tetragonal (P42/nmc) HfO2 with Sc on 12.5% of the cation sites and Nb on 12.5% of the cation sites, stress-free, one quasi-random Hf24Sc4Nb4O64 cell | DFT (LDA) (remark: the same calculation in r2SCAN+rVV10 missed its lab check) | energy relative to the polar Pca21 phase: 56.8 meV per formula unit
near-interface oxygen vacancy in a-HfO2/a-InGaZnO4, 1.5 Å into the amorphous HfO2 from interface 2, total charge 0, reaction: the O vacancy + H2 → 2 H on its cations | r²SCAN + harmonic transition-state theory (remark: one path at one site in one model; the reactants have a lower arrangement; only H's modes are counted; no tunnelling; not checked against measurements) | kinetic isotope effect on the forward rate, hydrogen over deuterium (at 125 °C): 3.3 | kinetic isotope effect on the forward rate, hydrogen over deuterium (at 400 °C): 2.4
reaction AlCl3(g) → 1/2 [AlCl3]2(g) | optB88-vdW//rev-vdW-DF2 (remark: this method missed its lab check, putting depositions too far uphill) | electronic reaction energy: -0.65 eV | reaction free energy with each gas at 1 bar (200 °C): -0.24 eV | reaction free energy with each gas at 1 bar (300 °C): -0.16 eV | reaction free energy with each gas at 1 bar (400 °C): -0.08 eV
4H-silicon carbide, substitutional Cu impurity at the Si site (Cu_Si), h configuration on the Si sublattice, M(q = +1) = 2 μ_B, M(q = 0) = 3 μ_B | HISS + one-dimensional multiphonon theory with HSE06 coupling (remark: the spin is unsure; such values missed their lab check badly, and real capture can be far faster) | direct multiphonon capture cross-section at 300 K (hole capture at charge 0): 2.1e-14 cm²
In-Ga-Zn oxide (amorphous, 2:1:1 metal atomic ratio), O atom (bonded to 2 Ga and 1 Zn; to 1 In, 2 Ga and 1 Zn without the defect; 1.97 Å from the defect) at interstitial H (charge -1; as a hydroxyl; nearest metals Ga at 2.4 Å, Ga at 2.7 Å, In at 2.7 Å, Ga at 2.8 Å and Ga at 3.1 Å) | HSE06 on r²SCAN geometries (remark: such values missed their lab check; a learned potential made the glass; the structure isn't a minimum in HSE06; it may ionize in a larger cell; metals trap two of the electrons, and in HSE06 such forms are almost never as stable as charge +1) | quadrupole coupling C_Q of ¹⁷O: 4.08 MHz
tetragonal Hf0.5Zr0.5O2 (P42/nmc) doped with nitrogen on 6.25% of the anion sites, charge-balanced by oxygen vacancies on 3.12% of the O sites, no applied stress, one SQS realization with cell contents Hf16Zr16O58N4 | DFT (LDA) (remark: not checked against measurements; the cell is held, and may deform if free) | mean optical permittivity: 5.63
In-Ga-Zn oxide (amorphous, 1:3:6 metal atomic ratio), Zn atom (neighbours O at 1.89, 1.93, 2.01 and 2.01 Å; nearest metal Ga at 2.81 Å; 4.57 Å from the defect) at an O vacancy (charge +1; the missing O was bonded to 2 Ga and 1 Zn; nearest metals Ga at 1.7 Å, Ga at 1.8 Å, Zn at 2.6 Å, Zn at 3.2 Å and Ga at 3.3 Å) | HSE06 on r²SCAN geometries (remark: not checked against measurements; a learned potential made the glass; the isotropic part lacks core polarization; this form is never the stable one in HSE06) | isotropic ⁶⁷Zn hyperfine coupling: 5.8 MHz | principal ⁶⁷Zn hyperfine value (smallest in size): 5.2 MHz | principal ⁶⁷Zn hyperfine value (middle in size): 5.3 MHz | principal ⁶⁷Zn hyperfine value (largest in size): 6.9 MHz
a-Ta2O5 (4.7 OH/nm²), reaction O-H* + Ru(EtCp)2 → O-Ru(EtCp)* + EtCpH (Ru(EtCp)2 = bis(ethylcyclopentadienyl)ruthenium), 1.27 nm² supercell | rev-vdW-DF2//r²SCAN+rVV10 (remark: r2SCAN+rVV10 missed its lab check on barriers; one patch of a glass that a learned potential made; the slab has a lower form) | activation barrier (from the adsorbed state): 1.47 eV | transition-state energy (relative to the separated reactants): 0.27 eV
CHC adlayer on the Mo(111) surface, surface cell area 1.2 nm² | optB88-vdW//rev-vdW-DF2 (remark: the surface itself rearranges) | mean formation energy per adsorbate (13.3 per nm², against CH4(g) and H2(g)): 2.90 eV
MoSi2 (C11b) (214) twin boundary | PBEsol + Landauer transport (remark: the same calculation in r2SCAN missed its lab check on pure metals' clean boundaries; sensitive to the cell, as the crystal has few channels) | specific resistance: 9.93 fΩ m² | mean electron reflection probability: 59.7 % | Landauer conductance per area: 0.06016 ×10¹⁵ S/m²
ZnMe2 adsorbed on bare Ir(111), coverage 0.98 per nm², reacted: split into ZnCH3 (on Ir) and CH3 (on Ir), 1 Zn-C bond opened | vdW-DF2 | shortest bond from adsorbate C to surface Ir: 2.17 Å
gas-phase reaction WO2Cl2 + SiH4 → WO2HCl + SiH3Cl | transition-state theory on PBE0-D3(BJ) (remark: not checked against measurements) | log10 of the rate per molecule in s⁻¹ under 100 Pa of the co-reactant (200 °C): -7.8 | log10 of the rate per molecule in s⁻¹ under 100 Pa of the co-reactant (300 °C): -6.0 | log10 of the rate per molecule in s⁻¹ under 100 Pa of the co-reactant (400 °C): -4.7